Simulation summary

Crystal	Space group	Case	Method	Remark	Result
gas-phase reaction [AlMe2F]2 → 2 AlMe2F	-	-	a collision-limit estimate on ωB97M-V//PBE0-D3(BJ)	not checked against measurements	upper-limit estimate of log10(k_∞ / s⁻¹) at T = 200 °C 0.5; upper-limit estimate of log10(k_∞ / s⁻¹) at T = 300 °C 4.0; upper-limit estimate of log10(k_∞ / s⁻¹) at T = 400 °C 6.4
(101)-oriented α-cristobalite SiO2 with 4.9 single surface silanol groups per square nanometer	-	etch step (*CH2)(*O)2SiF + HF(g) + NH3(g) → (*CH2)(*O)SiF2 + *OH + NH3(g) (HF breaking the Si-O back bond, with NH3 as the proton's relay; CH2 in place of one of the site's O neighbours), 1.63 nm² cell	r2SCAN+rVV10	this method missed its lab check on barriers; a lower adsorbed state, with the proton already passed, may exist	activation barrier relative to the adsorbed reactants 1.01 eV
clean Ru(0001) surface	-	reaction MoO2Cl2 → MoOCl2* + O* at a full inhibitor layer of butanethiol (bound by BuSH → C4H9S* + ½ H2; 5.7 per nm²), 1.57 nm² cell, gas at 10 Pa	transition-state theory on rev-vdW-DF2//r2SCAN+rVV10	not checked against measurements; from a constrained structure, not a true saddle; the inhibitors move aside, over an unknown barrier; the top may be a constrained point on the way into the layer; with estimated vibrations	Arrhenius E_a of the reaction from the adsorbed state at 400 °C 2.08 eV; lg(k/s⁻¹) for the reaction starting from the adsorbed state, 400 °C -3.0; log10(k_−1/s⁻¹) for the reverse step at 400 °C -2.0; log10 of the forward turnover frequency in s⁻¹ at 400 °C, neglecting the reverse reaction -12.1
chlorinated m-HfO2(-111) with 9.2 Cl/nm²	-	reaction Hf* + 4 Cl* + CH3SH(g) → Hf vacancy + HfCl3(SCH3)(g) + HCl(g) at a top Hf atom (originally bonded to 4 O and 3 Cl), 1.31 nm² cell	rev-vdW-DF2//r2SCAN+rVV10	r2SCAN+rVV10 missed its lab check on which materials etch; includes the strain of a crowded layer; may include a rearrangement of the surface	overall reaction energy per atom removed 1.44 eV
amorphous oxide with a metal composition of In:Ga:Zn = 2:2:1	-	O atom (of a hydroxyl; neighbours Ga at 2.07 Å (which has 5 O), In at 2.27 Å (5 O), In at 2.35 Å (6 O); H at 0.969 Å; 0.97 Å from the defect) at interstitial H (charge -1; as a hydroxyl; nearest metals Ga at 2.4 Å, In at 2.6 Å, In at 2.7 Å, In at 3.2 Å and In at 3.2 Å)	r²SCAN	such values missed their lab check; a learned potential made the glass; metals trap two of the electrons, and in HSE06 such forms are almost never as stable as charge +1; includes a lasting rearrangement of the glass	¹⁷O quadrupolar coupling constant C_Q -6.38 MHz; asymmetry parameter of the nuclear quadrupole interaction 0.52
B-doped zinc-blende AlN (8.33% of cations replaced)	-	stress-free, one quasi-random Al44B4N48 cell	r2SCAN+rVV10	-	mean net Bader charge of Al 2.49 e; mean net Bader charge of B 2.17 e; mean net Bader charge of N -2.46 e
gas-phase dissociative ionization e⁻ + iPr-amd → CH3CHNC(CH3)NCH(CH3)2 + CH3⁺ + 2 e⁻	-	parent molecule: the neutral radical of the N,N'-diisopropylacetamidinato ligand	r2SCAN-D4//ωB97X-D3(BJ)	not checked against measurements	thermochemical onset at 0 K 11.22 eV
orthorhombic Si2CN4	Aea2	Zn interstitial	HSE	a lower state may be missing; the host's gap may be too narrow; this method missed its lab check	transition level (2+/0) above E_v 2.71 eV; transition level (2+/0) below E_c 3.10 eV
surface reaction MoF6(a) → MoF5(a) + F(a) on the Si termination of tetragonal MoSi2(112) in the presence of 9.7 preadsorbed F atoms per nm²	-	1.24 nm² cell	harmonic transition-state theory on rev-vdW-DF2	this method missed its lab check on clean surfaces' barriers; the surface itself rearranges; the layer rearranges into a higher form than its reference, and a lower one may exist; an adsorbed state may be short-lived; it may split as it lands; the barrier may be too high, as the path starts above the reactants' lowest state; may include a further rebuilding of the surface	log10 of the reverse reaction rate per site in s⁻¹ at unit coverages and 300 °C 12.6
gas-phase dissociative electron attachment e⁻ + tBuCHO → CH3C(CH2)(CH3)CHO + H⁻	-	parent molecule: 2,2-dimethylpropanal	ωB97M-V//ωB97X-D3(BJ)	not checked against measurements	thermochemical onset at 0 K 3.55 eV
interstitial H2 molecule in a-InGaZnO of composition In:Ga:Zn = 4:2:3	-	mean over sites beside voids, Fermi level at the conduction band minimum, against H2 gas	HISS	a learned potential made the glass; not checked against measurements	formation energy of intact H2 in charge state 0 0.23 eV
the gas-phase reaction Si(CH3)3(N(CH3)2) + Si(O)(OSiH3)3 → Si(CH2)(CH3)2(N(CH3)2) + Si(OH)(OSiH3)3	-	second reactant: a molecular model of a non-bridging oxygen, which is an Si-O radical; surface modeled: silica	r2SCAN-D4//ωB97X-D3(BJ)	not checked against measurements	enthalpy of reaction at 298 K -87.4 kJ/mol
low-density amorphous InGaZnO4 (5.24 g/cm³)	-	Zn atom (bonded to 4 O at 1.85 to 2.16 Å), defect-free, quenched sample 7	r²SCAN	such values missed their lab check; a learned potential made the glass; the sign means little, as η is near 1	C_Q (e²qQ/h) of ⁶⁷Zn 27.9 MHz; asymmetry parameter of the nuclear quadrupole interaction 0.96
gas-phase dissociative ionization e⁻ + Al(NMe2)3 → Al(NMe2)2⁺ + NMe2 + 2 e⁻	-	-	PBE0-D3(BJ)//ωB97X-D3(BJ)	not checked against measurements	thermochemical onset at 0 K 10.11 eV
TiN	Fm-3m	dissolved Ag, rich limits set by the pure elements or spontaneous vacancies, ignoring other compounds	RPBE on r2SCAN geometries	the same calculation in r2SCAN missed its lab check	equilibrium activation energy for diffusion by the Ti vacancy mechanism, relative to its most stable site (Ti-rich limit) 4.78 eV; equilibrium activation energy for diffusion by the N vacancy mechanism, relative to its most stable site (Ti-rich limit) 3.51 eV; equilibrium activation energy for diffusion by the Ti vacancy mechanism, relative to its most stable site (N-rich limit) 3.02 eV; equilibrium activation energy for diffusion by the N vacancy mechanism, relative to its most stable site (N-rich limit) 8.80 eV
aqueous [Sc(C2H6O7P2)(H2O)5]⁺	-	capped trigonal prismatic, singlet, ligand bound by 2 phosphoryl O, protonated at alcohol O and phosphoryl O ×2; ligand, in any protonation state: 1-hydroxyethane-1,1-diphosphonate	ωB97M-V/SMD//B3LYP-D4 with no outer waters	-	lowest Wiberg bond order from Sc to the ligand's phosphoryl O 0.46; highest Wiberg bond order from Sc to the ligand's phosphoryl O 0.55; minimum scandium–water Wiberg bond index 0.30; max Wiberg BO for Sc–aqua bonds 0.33